Simulation summary

monoclinic As$_4$La$_2$Sr$_3$ [C2/m, #12] by r2SCAN meta-GGA -> enthalpy of formation -1.53 eV per atom
rhombohedral Li$_7$S$_6$Ti$_2$ [R$\bar{3}$, #148] by r2SCAN meta-GGA -> enthalpy of formation -1.48 eV per atom
tetragonal C$_2$NiTh$_2$ [I4/mmm, #139] by r2SCAN meta-GGA -> volume per atom 17.5 Å^3/atom
hexagonal Co$_2$Ge$_3$Pd$_3$ [P6$_3$/mcm, #193] by r2SCAN meta-GGA -> shear modulus G 43 GPa, Young modulus 119 GPa
trigonal C$_2$O$_6$Zr [P31c, #159] by r²SCAN+rVV10 -> theoretical density 2.89 g/cm³, E$_{coh}$ per atom 6.44 eV per atom
orthorhombic F$_6$GaRh [Imma, #74] by r2SCAN meta-GGA -> enthalpy of formation -2.32 eV per atom
orthorhombic Co$_4$Sn$_5$ [Fmmm, #69] by r2SCAN meta-GGA -> enthalpy of formation 0.09 eV per atom
L12 FeNi$_3$ by r2SCAN meta-GGA -> bulk modulus B$_0$ 210 GPa
Ca2MgMn2P2O2 [I4/mmm] by r2SCAN meta-GGA -> theoretical density 3.60 g/cm³, E$_{coh}$ per atom 4.51 eV per atom
orthorhombic HfO$_{12}$SnW$_2$Zn$_2$ [Pnc2, #30] by r²SCANh -> enthalpy of formation -2.35 eV per atom
monoclinic HfTe$_3$ [P2$_1$/m, #11], no spin by r²SCAN+rVV10 -> enthalpy of formation -0.73 eV per atom
orthorhombic ordered Zr$_{0.75}$Ti$_{0.25}$B$_2$ [Fmmm, #69] by r2SCAN meta-GGA -> magnetization M 0.00 μB/atom